Simulation summary

formula  symmetry  method  Poisson's ratio (Hill average)  longitudinal speed of sound in a polycrystal [km/s]  transverse speed of sound in a polycrystal [km/s]  elastic Debye temperature [K]  experiment
rock salt lead telluride  Fm-3m  rev-vdW-DF2  0.246  3.061  1.776  180.1  Poisson's ratio 0.26, longitudinal speed of sound 2910 m/s, or 2.91 km/s (rock-salt, ultrasonic), transverse speed of sound 1.61 km/s (300 K, ultrasonic pulse-echo), Debye temperature 125 K (cubic, single crystal)